First-principles data

| formula | space group | method | result |
|---|---|---|---|
| Y5RuRh4 | P4/mmm | r²SCAN | wavelength (dip in reflectance) 450 nm; reflectance (dip in reflectance) 34 % |
| MgCuAu3 | C2/c | r²SCAN | mean Bader charge (Mg) 1.64 e; mean Bader charge (Cu) 0.23 e; mean Bader charge (Au) -0.62 e |